{"compound": "α-cristobalite SiO2(101) with 4.9 single silanols per nm²", "system": "etch step (*CH2)(*O)2SiF + H(g) → (*CH2)(*O)SiHF + *O• (H• breaking the Si-O back bond, from the Si side; CH2 in place of one of the site's O neighbours), 1.63 nm² cell", "method": "HSE06-D3(BJ)//r²SCAN+rVV10", "remark": "not checked against measurements", "ΔE_ads prior to reaction (< 0 when bound) [eV]": -0.03, "energy change on forming the product from the separated reactants [eV]": 2.06, "ΔE_rxn (separated reactants → product, best site found) [eV]": 2.00}
{"compound": "a-In-Zn-O (cation ratio In:Zn = 1:5)", "system": "Zn atom (bonded to 4 O; 3.98 Å from the defect) at interstitial H (charge +1; as a hydroxyl; nearest metals Zn at 2.4 Å, Zn at 2.4 Å, Zn at 2.6 Å, Zn at 2.6 Å and In at 2.7 Å)", "method": "r²SCAN", "remark": "not checked against measurements; a learned potential made the glass; without the cell's charged background, about 0.2 eV higher per unit of positive charge; with the core hole its sign may differ", "Zn 1s XPS binding energy shift (initial-state approximation) referenced to the mean of all Zn sites in the defect-free film [eV]": 0.07, "initial-state Zn 1s core-level binding energy shift relative to the same atom in the defect-free structure [eV]": 0.01}